{"compound": "Cu12Zn3Sn", "space_group": "P4/mmm", "method": "r2SCAN", "unit-cell edge length a [Å]": 3.716, "lattice parameter c [Å]": 14.47, "theoretical density [g/cm³]": 8.956, "average nearest-neighbor distance [Å]": 2.564, "smallest first-neighbour distance of zinc [Å]": 2.551, "longest Zn–neighbour distance in the first coordination sphere [Å]": 2.628}